Simulation summary

We ran TASK on r2SCAN geometries on BAs (F-43m) with C replacing 1.56% of the As atoms (5.7×10²⁰ cm⁻³) (neutral dopants arranged periodically, fixed undoped r2SCAN cell, without spin-orbit interaction) (remark: not checked against measurements) and found that its hole Fermi energy measured down from the top of the valence band is 0.279 eV and its Fermi level position below the conduction band minimum is 1.854 eV.
When GaP (F-43m) with Be replacing 3.12% of the Ga atoms (7.7×10²⁰ cm⁻³) (neutral dopants arranged periodically, fixed undoped r2SCAN cell, without spin-orbit interaction) is calculated with TASK on r2SCAN geometries (remark: not checked against measurements), the hole Fermi energy measured down from the top of the valence band is 0.225 eV and the Fermi level position below the conduction band minimum is 2.589 eV.
We ran TASK on r2SCAN geometries on AlSb (F-43m) with 6.25% of the Al atoms replaced by Cd (1.1×10²¹ cm⁻³) (non-SOC calculation, ordered array of charge-neutral dopants, undoped r2SCAN+rVV10 cell parameters) (remark: not checked against measurements) and found that its hole Fermi energy measured down from the top of the valence band is 0.242 eV and its Fermi level position below the conduction band minimum is 2.234 eV.
We ran LAK on r2SCAN geometries on InAs (F-43m) with Ca replacing 1.56% of the In atoms (2.8×10²⁰ cm⁻³) (non-SOC calculation, ordered array of charge-neutral dopants, undoped r2SCAN+rVV10 cell parameters) (remark: not checked against measurements) and found that its E_VBM − EF of the pure host at equal hole concentration with a homogeneous compensating background charge is 0.111 eV.
We ran TASK on r2SCAN geometries on Cd-doped InAlP2 (P-4m2, 6.25% of In sites substituted, 6.8×10²⁰ cm⁻³) (neutral dopants arranged periodically in an ordered alloy, fixed undoped r2SCAN cell, without spin-orbit interaction) (remark: not checked against measurements) and found that its E_VBM − EF of the pure host at equal hole concentration with a homogeneous compensating background charge is 0.218 eV.
We ran TASK on r2SCAN geometries on InAlP2:C (space group P-4m2) with C substituting 6.25% of P, [C_P] = 1.4×10²¹ cm⁻³ (neutral dopants arranged periodically in an ordered alloy, fixed undoped r2SCAN cell, without spin-orbit interaction) (remark: not checked against measurements) and found that its E_VBM − EF (pristine host, rigid bands, equal hole concentration) is 0.307 eV and its electronic density of states at EF from the undoped band structure, held rigid with the same number of valence band holes is 9e+21 per eV per cm³.
We ran LAK on r2SCAN geometries on Mg-doped InAlP2 (P-4m2, 3.12% of In sites substituted, 3.4×10²⁰ cm⁻³) (neutral dopants arranged periodically in an ordered alloy, fixed undoped r2SCAN cell, without spin-orbit interaction) (remark: not checked against measurements) and found that its hole Fermi energy measured down from the top of the valence band is 0.131 eV and its Fermi level position below the conduction band minimum is 2.453 eV.
We ran LAK on r2SCAN geometries on InAlP2 (P-4m2) at a substitutional Mg doping level of 1.4×10²¹/cm³ (12.5% of In positions) (neutral dopants arranged periodically in an ordered alloy, fixed undoped r2SCAN cell, without spin-orbit interaction) (remark: not checked against measurements) and found that its hole Fermi energy measured down from the top of the valence band is 0.248 eV and its Fermi level position below the conduction band minimum is 2.620 eV.
When 2H-phase MoTe2 (P63/mmc) with 4.17% Nb-for-Mo substitution (dopant concentration 5.4×10²⁰ cm⁻³) (layered crystal in bulk form, neutral dopant superlattice, r2SCAN+rVV10 cell parameters of the undoped host, SOC excluded) is calculated with TASK on r2SCAN+rVV10 geometries (remark: not checked against measurements; the sampled k-points may miss some valleys), the hole Fermi energy measured down from the top of the valence band is 0.114 eV and the Fermi level position below the conduction band minimum is 1.171 eV.
When GaP (F-43m) with Ge on 3.12% of the P sites (7.7×10²⁰ cm⁻³) (periodic array of neutral dopants, at the undoped r2SCAN lattice, no spin-orbit coupling) is calculated with HSE06 on r2SCAN geometries (remark: not checked against measurements), the hole Fermi energy measured down from the top of the valence band is 0.193 eV and the Fermi level position below the conduction band minimum is 2.269 eV.
When AlAs (F-43m) with Si on 3.12% of the As sites (6.8×10²⁰ cm⁻³) (periodic array of neutral dopants, at the undoped r2SCAN lattice, no spin-orbit coupling) is calculated with LAK on r2SCAN geometries (remark: not checked against measurements), the E_VBM − EF of the pure host at equal hole concentration with a homogeneous compensating background charge is 0.146 eV.
We ran DFT (r2SCAN) on AlSb (F-43m) with Si on 3.12% of the Sb sites (5.4×10²⁰ cm⁻³) (periodic array of neutral dopants, at the undoped r2SCAN+rVV10 lattice, no spin-orbit coupling) (remark: not checked against measurements) and found that its E_VBM − EF of the pure host at equal hole concentration with a homogeneous compensating background charge is 0.174 eV.
We ran HSE06 on r2SCAN geometries on InP (F-43m) with 6.25% of the In atoms replaced by Ca (1.2×10²¹ cm⁻³) (non-SOC calculation, ordered array of charge-neutral dopants, undoped r2SCAN+rVV10 cell parameters) (remark: not checked against measurements) and found that its hole Fermi energy measured down from the top of the valence band is 0.231 eV and its Fermi level position below the conduction band minimum is 1.771 eV.
We ran DFT (r2SCAN) on GaP (F-43m) with Cd on 1.56% of the Ga sites (3.9×10²⁰ cm⁻³) (periodic array of neutral dopants, at the undoped r2SCAN lattice, no spin-orbit coupling) (remark: not checked against measurements) and found that its E_VBM − EF (pristine host, rigid bands, equal hole concentration) is 0.137 eV and its electronic density of states at EF from the undoped band structure, held rigid with the same number of valence band holes is 4.3e+21 per eV per cm³.
When ZnSe (F-43m) with Na replacing 3.12% of the Zn atoms (6.9×10²⁰ cm⁻³) (neutral dopants arranged periodically, fixed undoped r2SCAN cell, without spin-orbit interaction) is calculated with DFT (r2SCAN) (remark: not checked against measurements), the E_VBM − EF (pristine host, rigid bands, equal hole concentration) is 0.143 eV and the electronic density of states at EF from the undoped band structure, held rigid with the same number of valence band holes is 7.3e+21 per eV per cm³.
When the 2H polytype of MoSe2 (P63/mmc) with antimony replacing 6.25% of the selenium (2.0×10²¹ dopant atoms per cm³) (layered crystal in bulk form, neutral dopant superlattice, r2SCAN+rVV10 cell parameters of the undoped host, SOC excluded) is calculated with TASK on r2SCAN+rVV10 geometries (remark: not checked against measurements; the sampled k-points may miss some valleys), the E_VBM − EF of the pure host at equal hole concentration with a homogeneous compensating background charge is 0.479 eV.